baddeleyite (ZrO2), defect pair of germanium incorporated on the zirconium sublattice and scandium incorporated on the zirconium sublattice, charge 0, spin 1/2, about C1 symmetry, nucleus: Zr with 7 O at 2.08 to 2.22 Å, 3.17 Å from the atom with the most spin; HSE06 hybrid DFT (remark: a lower, rearranged state exists; the isotropic part is numerically unsure by about 3 MHz; the isotropic part lacks core polarization); principal ⁹¹Zr hyperfine value (smallest in size) 5.02 MHz; principal ⁹¹Zr hyperfine value (middle in size) 5.39 MHz; principal ⁹¹Zr hyperfine value (largest in size) 5.94 MHz
diamond (C), substitutional zirconium, charge -1, spin 1/2, about D2d symmetry, nucleus: Zr with 12 C at 1.93 to 2.60 Å, part of the defect and with the most spin; HSE06 hybrid DFT (remark: hardly checked against measurements for such a metal; much of the isotropic part may be the PAW potential's error; the isotropic part is numerically unsure by about 3 MHz; the orbital term is left out, and may be large; the isotropic part lacks core polarization); principal ⁹¹Zr hyperfine value (smallest in size) 35.5 MHz; principal ⁹¹Zr hyperfine value (middle in size) 35.5 MHz; principal ⁹¹Zr hyperfine value (largest in size) 80.1 MHz
HfZrO4 in Pc, Al on Zr's site next to N on O's site, polar orthorhombic phase, Hf and Zr in alternate (001) planes, charge +3, spin 1/2, on the O site with 1 Hf and 2 Zr at a mean 2.11 Å, about C1 symmetry, nucleus: Zr with 7 O at 2.09 to 2.30 Å, 3.01 Å from the atom with the most spin; HSE06 hybrid DFT (remark: the isotropic part is numerically unsure by about 3 MHz; the isotropic part lacks core polarization); principal ⁹¹Zr hyperfine value (smallest in size) -2.56 MHz; principal ⁹¹Zr hyperfine value (middle in size) -2.82 MHz; principal ⁹¹Zr hyperfine value (largest in size) -5.84 MHz
alpha-Al2O3 in R-3c, rhombohedral, defect pair of nitrogen incorporated on the oxygen sublattice and zirconium incorporated on the aluminum sublattice, charge -1, spin 1/2, about C1 symmetry, nucleus: Zr with 1 N at 2.06 Å and 5 O at 2.07 to 2.22 Å, part of the defect and with the most spin; HSE06 hybrid DFT (remark: hardly checked against measurements for such a metal; much of the isotropic part may be the PAW potential's error; the isotropic part is numerically unsure by about 3 MHz; the orbital term is left out, and may be large; the isotropic part lacks core polarization); principal ⁹¹Zr hyperfine value (smallest in size) 104 MHz; principal ⁹¹Zr hyperfine value (middle in size) 117 MHz; principal ⁹¹Zr hyperfine value (largest in size) 190 MHz
baddeleyite-type HfO2, defect pair of yttrium incorporated on the hafnium sublattice and zirconium incorporated on the hafnium sublattice, charge 0, spin 1/2, about C1 symmetry, nucleus: Zr with 7 O at 1.99 to 2.26 Å, part of the defect, 3.72 Å from the atom with the most spin; HSE06 hybrid DFT (remark: the isotropic part is numerically unsure by about 3 MHz; the isotropic part lacks core polarization); principal ⁹¹Zr hyperfine value (smallest in size) 0.19 MHz; principal ⁹¹Zr hyperfine value (middle in size) 0.57 MHz; principal ⁹¹Zr hyperfine value (largest in size) 0.61 MHz
alpha-quartz SiO2, defect pair of zirconium incorporated on the silicon sublattice and the lithium interstitial, charge 0, spin 1/2, about C2 symmetry, nucleus: Zr with 4 O at 1.95 to 2.08 Å, part of the defect and with the most spin; HSE06 hybrid DFT (remark: hardly checked against measurements for such a metal; much of the isotropic part may be the PAW potential's error; the isotropic part is numerically unsure by about 3 MHz; the orbital term is left out, and may be large; the isotropic part lacks core polarization); principal ⁹¹Zr hyperfine value (smallest in size) -213 MHz; principal ⁹¹Zr hyperfine value (middle in size) -254 MHz; principal ⁹¹Zr hyperfine value (largest in size) -260 MHz